Simulation summary

At the SevenNet-l3i5 (machine-learned potential) level, Rb₂SnTe₄Zn [#121] (-0.5% uniaxial strain parallel to [001]) shows a volume per atom of 37.1 Å^3/atom.
At the vdW-DF2 level, CrFeO₆Sr₄ [#12] (-1.6% uniaxial strain parallel to [001]) (remark: doubtful) shows a volume per atom of 15.5 Å^3/atom.
According to PBEsol, RhSnTe [#14] (+3% (010) biaxial strain) has a volume per atom of 22.9 Å^3/atom.
At the mBEEF level, ordered Cs₂MgSn₀.₅Si₀.₅ [#38] shows a volume per atom of 46.4 Å^3/atom.